Simulation summary

Pt$_2$B (#70) by r²SCAN+SOC (remark: doubtful: it includes the strain energy of another functional's geometry) → energy of formation -0.23 eV per atom
GaTi$_3$C (#63) by HISS → calculated band gap 0.00 eV
Li12As2BiP (Imm2) by LDA → energy of formation -0.69 eV per atom
Hf$_2$ScCaN$_4$(110) slab (#74), film thickness 9.1 Å by HSE06 (remark: doubtful: it includes the strain energy of another functional's geometry) → surface energy 1.24 J/m²
Nb5Ni, (010) film, about 13 Å thick ({110} on the underlying cubic axes), with Ta for the outermost Nb by optB88-vdW → density of states within about 0.2 eV of the Fermi level 1.168 states/eV per atom
HfCu$_2$As$_2$ (#164), neutral interstitial Li (Li$_{i}$), 30-site supercell by r2SCAN → largest shift of a host atom 0.101 Å
TiMnCoGe (F-43m), Sb substituting for Ge, 1 in 8 by HSE06 → calculated widest gap near the Fermi level 1.065 eV, calculated gap between filled and empty levels 0.000 eV
L12 Pt$_3$Cr (#221), Sn-on-Pt substitution (SnPt), 1-in-24 replacement by r2SCAN (remark: doubtful) → net spin moment of the cell 24.9 μB